Calculated properties

Calculations on Au2In3Sb in P-4m2 with hybrid DFT (HSE06) yield a formation energy of -0.19 eV/atom.
With LDA (VWN), we obtain for V5Au in Cmmm a density of states within about 0.2 eV of the Fermi level of 0.971 states/eV per atom.